First-principles data

[PBE] Li2ScAlO4 in P-3m1 (remark: without LO-TO splitting): highest optical phonon frequency at Γ = 926 cm^-1
[LDA] Ga2PAs in Pmn21 (remark: without LO-TO splitting): highest optical phonon frequency at Γ = 373 cm^-1
[r2SCAN] B2 AuZn in Pm-3m (remark: without LO-TO splitting): highest optical phonon frequency at Γ = 137 cm^-1
[LDA] O2 Sn1 Sr1 in P4mm (remark: without LO-TO splitting): highest optical phonon frequency at Γ = 370 cm^-1
[EAM (force field)] Co1 Fe6 Pd1 in Amm2 (remark: without LO-TO splitting): highest optical phonon frequency at Γ = 313 cm^-1
[SevenNet-0 (machine-learned potential)] Bi2 In2 Pd3 in C2/m (remark: without LO-TO splitting): highest optical phonon frequency at Γ = 159 cm^-1
[r2SCAN+D3(BJ)] ordered Ga₀.₇₅Al₀.₂₅As in P-4m2, -1% biaxial strain in the (001) plane (remark: without LO-TO splitting): highest optical phonon frequency at Γ = 397 cm^-1
[PBE] MgGeN2 in P3m1 (remark: without LO-TO splitting): highest optical phonon frequency at Γ = 809 cm^-1
[PBE] Cd4 O4 Sb1 Y1 in P4/mmm (remark: without LO-TO splitting): highest optical phonon frequency at Γ = 451 cm^-1
[MACE-MPA-0 (machine-learned potential)] ordered Ti₀.₅Hf₀.₅Si₂ in F222 (remark: without LO-TO splitting): highest optical phonon frequency at Γ = 334 cm^-1
[PBEsol] Nb1 Ta5 in P2/m (remark: without LO-TO splitting): highest optical phonon frequency at Γ = 174 cm^-1
[MACE-MPA-0 (machine-learned potential)] Co2 Fe1 Ni3 in P2/m (remark: without LO-TO splitting): highest optical phonon frequency at Γ = 264 cm^-1